Simulation summary

With r2SCAN+rVV10 with HSE06 band edges, we obtain for Li_Zn in ordered Cd0.5Zn0.5Se in P3m1 (defect formation energy minimized over growth conditions) a formation energy (charge 0, Fermi level at VBM) of 0.74 eV and a formation energy (charge -1, Fermi level at VBM) of 0.85 eV.
With DD-RSH-CAM, we obtain for Li_Be in BeHg2Te3 in Cmc2_1 a (0/−1) level relative to the valence band maximum of 0.02 eV and a (0/−1) level's depth below the conduction band minimum of 1.41 eV.
Calculations on the (0001) surface of BaCe(CO3)2F in R-3m (ending in half a plane of Ba over F) with r2SCAN+U yield a magnetization integrated within the sphere around each topmost Ce atom of 0.95 Bohr magnetons.
With r2SCAN with HSE06 band edges, we obtain for V_O in PtAgO2 in P2/m (site 2m at 0.27 0 0.37, in equilibrium with the phases into which the crystal would decompose) a formation energy (charge 0, Fermi level at VBM) of 1.27 eV, a formation energy (charge -1, Fermi level at VBM) of 2.29 eV and a formation energy (charge -2, Fermi level at VBM) of 3.85 eV.
With r2SCAN meta-GGA, we obtain for a (0001)-oriented Sn2Pd4LaBa surface in P-6m2 (top layer Pd, then Sn) an electron work function of 4.53 eV.
With r2SCAN meta-GGA, we obtain for a (103)-oriented Mn2MgSe3 surface in Immm (top layer Mn2MgSe3, then Mn2MgSe3) a surface energy of 0.39 J/m2.
Calculations on Ta4Ag2O11 in R-3c with r2SCAN meta-GGA yield a V/N of 12.1 Å^3/atom.
With r2SCAN with HSE06 band edges, we obtain for F_O in Nb2SnO6 in C2/c (8f lattice site located at 0.14, 0.46, 0.93) (remark: further charges may be stable) an unpaired-spin count for q = +1 of 0.00 and an unpaired-spin count for q = 0 of 1.
With r2SCAN+rVV10, we obtain for electron self-trapping in Cs2GeCl6 in Fm-3m a polaron self-trapping energy of 0.39 eV, an energy level below the conduction band minimum of 1.42 eV and a lattice deformation energy of 1.03 eV.
With r2SCAN meta-GGA, we obtain for a (10-1)-oriented K3HoP2O8 surface in P2_1/m (top layer 3 O, then K) (remark: 4f levels left out) a position of filled surface states above the valence band edge of 0.25 eV, an offset of the empty surface band minimum below the bulk CBM of 1.18 eV and a mean tensile surface stress (τ11 + τ22)/2 of 1.1 N/m.
With r2SCAN+U, we obtain for Ir and Ni on each other's sites in Ba3NiIr2O9 in P63/mmc (charge: 0) a defect formation energy E_form of a closely spaced antisite pair of 0.85 eV.
With HSE06 hybrid DFT, we obtain for the (V_N + C_Si) complex in β-Si3N4 in P6_3/m (remark: C_Si–v_N(-3) can rearrange into a lower defect; C_Si–v_N can rearrange into a lower defect) a binding energy (C_Si^-2 + V_N^-1 → (C_Si-V_N)^-3, positive = bound) of 1.64 eV.